DFT results

an O vacancy near the interface of Al2O3 on 4H-SiC(0001), 1.8 Å into the amorphous Al2O3 from interface 2, the C face, (000-1), of 4H-SiC against Al2O3, at a site bonded to 3 Al | HSE06 hybrid DFT (remark: one site in one model; this method missed its lab check) | isotropic 27Al hyperfine parameter at the most spin-polarized atom in charge state +1 211.8 MHz